First-principles data

In₂AlSb₃ (I-4m2, #119), neutral In monovacancy (VIn); r2SCAN+rVV10; change in net magnetic moment per vacancy 0.00 μB
Ga₄BiAs₃ (P-43m, #215); r2SCAN+rVV10; mean atomic volume 24.6 Å3/atom
Hf₂TaW₃(0001) (R-3m, #166); r2SCAN; work function Φ 3.01 eV
Dy2Mg2NiCuBi4 (R3m); HSE06+D3; crystallographic density Dx 9.44 g cm⁻³; energy above the convex hull of competing phases 34 meV per atom
RbWO3 (Pm-3m); r2SCAN; modulus of elasticity in shear 143 GPa; Young's modulus (Y) 354 GPa
Tb₂Hf₂O₇ (Ama2, #40); HSE06; ΔHf -3.66 eV/atom
Sc₂TiO₅(110) (Cmc2₁, #36); r2SCAN; γ_surf 0.91 J m-2
Ba₂₃HgSb₈(BO₃)₈(0001) (P3m1, #156); r2SCAN; γ_surf 0.61 J m-2
NaBa₅(BO₃)₃Te (I4/mcm, #140); HSE06; ΔHf -2.67 eV/atom
Zr₃₆Ni₁₁BiN₁₂ (Pmm2, #25); r2SCAN; magnetic moment per atom 0.00 μB per atom
CuIn3V4O16 (P2/m); r2SCAN+U; magnetic moment per atom 0.00 μB per atom
HfGeSe₃(001) (Pnma, #62); the study of adsorption in HSE06+D4 (starting from r2SCAN+rVV10's structures); E_ads of CO (HSE06+D4) -0.19 eV